Calculated properties

With DFT (PBEsol), we obtain for randomly distributed Sc vacancies in Sc2Al [P6_3/mmc, hexagonal] (c = 5.9/100 per lattice site, or 9% relative to Sc sites only) (remark: many defects may have changed form on relaxing) a shortest Al–Al distance of 2.72 angstrom, a shortest Al–Sc distance of 2.69 angstrom and a shortest Sc–Sc distance of 2.86 angstrom.